Simulation summary

trigonal F₃In in P3̄m1
functional: RPBE
theoretical energy gap: 2.96 eV
experimental value: F3In (R-3c): band gap 8.2 eV

cubic GeTe
functional: PBEsol
remark: doubtful: the gap is so narrow that the bands may be crossed or inverted
theoretical energy gap: 0.10 eV
experimental value: GeTe (amorphous): optical gap 0.7 eV (298 K, Tauc extrapolation, optical absorption)

BiPb₃Sb₅Te₁₂, atomically thin sheet
functional: PBEsol
theoretical energy gap: 0.77 eV

tetragonal ordered Sn₀.₂₅Si₀.₇₅ in P4̄m2
functional: RPBE
theoretical energy gap: 0.34 eV

cubic Bi₃La₄Sb in Pm3̄m
functional: AM05
theoretical energy gap: 0.00 eV

trigonal AsIn₃P₂ in P3m1
functional: GW (G0W0@PBE)
theoretical energy gap: 0.66 eV

orthorhombic ordered CdS₀.₇₅Se₀.₂₅ in Amm2, +1.5% uniaxial strain along [010]
functional: HSE06
theoretical energy gap: 1.77 eV

tetragonal HfNi₂Ta in P4/mmm
functional: r2SCAN
theoretical energy gap: 0.00 eV